{"compound": "ZnInGaO4", "space_group": "R3m", "system": "Sn on Zn's site, ordered model, charge +2, no free-carrier scattering, averaged over directions", "method": "HSE06 (partly with r²SCAN force constants) + T-matrix and Boltzmann transport", "remark": "the same calculation in r2SCAN missed its lab check on dopants that give free carriers; the defect's scattering is probably a little low; the real, disordered material conducts heat much less well", "defect concentration giving Δκ_L/κ_L,0 = −10% at 300 K [per cm³]": 6.9e+19}
{"compound": "ZB InP", "system": "Li(i), +1 charge state, excluding phonon scattering by free carriers", "method": "PBEsol (partly with r²SCAN force constants) + T-matrix and Boltzmann transport", "remark": "the same calculation in r2SCAN missed its lab check on dopants that give free carriers; the defect's scattering is probably a little low", "defect concentration giving Δκ_L/κ_L,0 = −10% at 300 K [per cm³]": 1.8e+19, "defect concentration giving Δκ_L/κ_L,0 = −50% at 300 K [per cm³]": 3e+20}
{"compound": "4H-SiC", "system": "Br(C), polytype 4H, site C_h, q = +3, carrier scattering excluded, direction-averaged", "method": "r²SCAN + T-matrix and Boltzmann transport", "remark": "this method missed its lab check on dopants that give free carriers; the defect's scattering is probably a little low", "defect concentration giving Δκ_L/κ_L,0 = −10% at 300 K [per cm³]": 2e+18, "defect concentration giving Δκ_L/κ_L,0 = −50% at 300 K [per cm³]": 4.7e+19}
{"compound": "wurtzite AlN", "system": "Pb(Al), q = +1, without phonon-carrier scattering, orientational average", "method": "HSE06 (partly with r²SCAN force constants) + T-matrix and Boltzmann transport", "remark": "the same calculation in r2SCAN missed its lab check on dopants that give free carriers; the defect's scattering is probably a little low; from a small supercell, whose images affect the defect strongly", "defect concentration giving Δκ_L/κ_L,0 = −10% at 300 K [per cm³]": 1.4e+18, "defect concentration giving Δκ_L/κ_L,0 = −50% at 300 K [per cm³]": 3.9e+19}